[r2SCAN+rVV10] O vacancy near the amorphous-Al2O3/bixbyite-In2O3(001) interface, 2.4 Å into the bixbyite In2O3 from interface 1, total charge 0, reaction: the O vacancy + H2 → 2 H on its cations (remark: one path at one site in one model; the products have a lower arrangement; not checked against measurements): final-state energy, E_FS, with the bare neutral site and H2 in the gas phase as the energy zero = 0.45 eV
[r2SCAN-D4//ωB97X-D3(BJ)] the gas-phase dissociation GeMe3(Me-amd) → GeMe3 + Me-amd, Me-amd: N,N'-dimethylacetamidinato (remark: not checked against measurements): bond dissociation energy D_0 = 3.09 eV
[rev-vdW-DF2] TiF3/γ-TiAl(110) (Al-terminated) (remark: this method missed its lab check): adsorption energy (negative values indicate binding) = -2.68 eV, E_form (ref. Ti(s), HF(g), H2(g)) = -5.88 eV
[ωB97M-V//ωB97X-D3(BJ)] anion dissociation (CrOF2⁻ → CrF2 + O⁻, gas phase) (remark: not checked against measurements; unsure, as CCSD(T) disagrees): dissociation energy (T = 0 K) = 5.56 eV
[HSE06 on r2SCAN geometries] a-InGaZnO4 obtained at a quenching rate of 3 K ps⁻¹, O atom (bonded to 2 Ga and 1 Zn at 1.84 to 1.98 Å), sample 3, generated by quenching, no defect introduced (remark: such values missed their lab check; a learned potential made the glass): ¹⁷O quadrupolar coupling constant C_Q = 4.86 MHz
[HSE06] rhombohedral bismuth telluride (No. 166), interstitial chromium (remark: a lower state may be missing; this method missed its lab check on levels): ZPL energy for hole capture by the +1 charge state = 0.46 eV, relaxation energy E_rel (hole capture, initial charge +1) = 0.16 eV, mean energy of the phonons coupled to hole capture by a centre of charge +1 = 12 meV, S (Huang–Rhys, lower bound) for h⁺ capture at q = +1 = 13.6, classical NMP hole-capture barrier (initial charge state +1) = 0.14 eV, photoluminescence peak energy for radiative recombination of a valence-band hole with the defect in charge state +1 = 0.30 eV
[RPBE//rev-vdW-DF2] CNH2* → CNH* + H* on Ru(0001): activation energy from the adsorbed reactant = 1.20 eV
[TASK on r2SCAN geometries] Br-substituted β-Ga2O3 (C2/m, Br on O sites, Br/(Br+O) = 2.78 at.%, 1.6×10²¹ cm⁻³), periodic array of neutral dopants, site beside 3 Ga (1 of them tetrahedral), at the undoped r2SCAN lattice, no spin-orbit coupling (remark: not checked against measurements; forms that distort the whole host were lower): E_F − E_CBM = 1.278 eV
[r2SCAN+rVV10] otherwise clean Si(111)-2×2 with adatoms, reaction H* + H* → H2(g) (recombinative desorption) at an adatom and the nearest rest atom (Si-H and Ge-H), 1.54 nm² surface cell (remark: not checked against measurements): reaction energy to the separated products = 1.24 eV, surface reaction energy excluding product desorption = 1.18 eV, energy of desorption of the gaseous product = 0.06 eV
[r2SCAN+rVV10] polar Pca2₁ Hf0.5Zr0.5O2 containing Ba on 3.12% of cation sites together with compensating O-site vacancies on 1.56% of O sites, 0 GPa, Zr16Hf15BaO63 quasirandom supercell, single configuration: Ba effective coordination number = 7.0, mean Ba bond length = 2.595 angstrom, Hf effective coordination number = 6.7, mean Hf bond length = 2.129 angstrom, Zr effective coordination number = 6.6, mean Zr bond length = 2.143 angstrom
[ωB97M-V//ωB97X-D3(BJ)] gas-phase dissociation SbH2Et⁻ → SbH2⁻ + C2H5 (remark: not checked against measurements; the ion is at best metastable): dissociation energy (T = 0 K) = 0.19 eV
[rev-vdW-DF2] reaction MoO(acac)2(OH)* → MoO2(acac)2* + H* on Mo(110), acac: acetylacetonate (remark: this method puts whole depositions too far uphill): reaction energy with each species adsorbed separately = -0.15 eV